Simulation summary

| Compound | Case | Functional | Si-O distance in the transition state (breaking bond) [Å] | Magnitude of the transition state's imaginary frequency (rigid slab) [cm-1] | Net Bader charge on the adsorbate in the transition state [e] | Zero-point correction to the forward barrier [eV] |
|---|---|---|---|---|---|---|
| reaction Si(CH3)3(OC(CF3)(CHC(CF3)(O)))* → hfac* + Si(CH3)3* on Ir(111) | hfac: hexafluoroacetylacetonate | rev-vdW-DF2 | 2.16 | 160 | -0.68 | -0.02 |
| elementary step OSiO* → SiO* + O* at the Al/Ir-terminated (110) surface of IrAl | - | rev-vdW-DF2 | 2.85 | 131 | -1.83 | -0.06 |
| the reaction OSiO* → SiO* + O* on Ni-terminated δ-Ni2Si(100) (axes b < a < c) | - | rev-vdW-DF2 | 2.59 | 137 | -1.72 | -0.04 |
| OSiO* → SiO* + O* on Mo(110) | - | rev-vdW-DF2 | 2.14 | 170 | -1.59 | -0.02 |
| reaction Si(CH3)2(OC(CF3)(CHC(CF3)(O)))* → hfac* + Si(CH3)2* on Ru(0001) | hfac: hexafluoroacetylacetonate | rev-vdW-DF2 | 2.13 | 21 | -0.89 | -0.03 |